First-principles data

Within PET-OMat-S (machine-learned potential), a neutral vacant Y site (VY) in Y₂Sc₄Ge₃O₂ [I4/mmm] (relative to the pure elements, supercell of 33 atoms) is found to have a defect formation energy of 2.91 eV. A substitutional Hf impurity at the Zr site (HfZr) in MgZrAu₆ [C2/m] (substituted fraction x = 1/4) was studied in r2SCAN, where its density of states within about 0.4 eV of the Fermi level equals 0.340 states/eV per atom. The (100) surface of RhCuSe₄ [P2/m] (film thickness 9.6 Å) was studied in PET-OMat-S (machine-learned potential), where its surface energy equals 0.36 J/m2. CsRbMgMnF₆ [Pmmm] was studied in PBEsol+U, where its largest spin moment on one atom equals 4.229 μB.